Simulation summary

crystal, symmetry, system, theory, remark, result, observed
hexagonal In₂O₃, "P6/mmm, No. 191", -, HSE06@PBE, -, calculated smallest direct gap 2.127 eV, In2O3 (Ia-3): band gap = 2.89 eV
YSc2InN4, P2/m, -, DFT (PBE), -, transverse speed of sound in a polycrystal 4.508 km/s; elastic Debye temperature 636.7 K, -
trigonal YHfZr₃AlN₂, "P3m1, No. 156", -, SevenNet-0 (machine-learned potential), without LO-TO splitting, highest zone-center phonon 436 cm-1, -
monoclinic IrPt₃Ni₄Si₈, "Pm, No. 6", "+1.6% strain along the [100] axis, no transverse cell relaxation", SevenNet-0 (machine-learned potential), -, "energy relative to the unstrained cell 2.502 meV/atom; uniaxial stress, positive in tension 3.551 GPa", -
AlP, R-3m, -, DFT (PBE), -, density 2.244 g/cm³; mean distance to the nearest neighbour 2.320 Å; lattice constant a 3.881 Å; lattice constant c 19.73 Å; mean distance from the Al site to its 4 nearest neighbours 2.453 Å, "AlP (zincblende, F-43m): density = 2.401 g/cm³"
tetragonal ScGaY₂N₄, "P-42m, No. 111", -, PBEsol0, -, calculated band gap 2.35 eV, -
orthorhombic MgZn₂HgSe₄, "Pmm2, No. 25", (001) plane strained biaxially by +0.5%, DFT (PBE), without LO-TO splitting, highest zone-center phonon 290 cm-1, -
trigonal RhNiCu, "P3m1, No. 156", keeping the CoNiCu lattice, DFT (PBEsol), -, calculated band gap 0.00 eV, -
Sc2InN3, I4/mmm, -2.25% uniaxial strain along [001], DFT-LDA, without LO-TO splitting, highest zone-center phonon 623 cm-1, -
trigonal ZrSi₃Ge₄, "P3m1, No. 156", -, DFT (PBEsol), -, volume 22.8 Å³/atom, -
Li2AsBiO6, R3, -, DFT (PBEsol), -, formation energy -1.47 eV/atom, -
cubic Fe₅Mo₃, "Im-3m, No. 229", (111) plane strained biaxially by +2.4%, DFT (PBE), -, lattice constant a 5.997 Å; density 8.742 g/cm³; mean distance to the nearest neighbour 2.525 Å; shortest distance from Mo to its first shell of neighbours 2.525 Å; longest distance from Mo to its first shell of neighbours 2.620 Å; strain normal to the (111) plane -1.787 %, -